Calculated properties

SrMnF6 (R-3m), (11-20) face, 3.6 Å thick layer / r2SCAN / E_vac − E_CBM 5.46 eV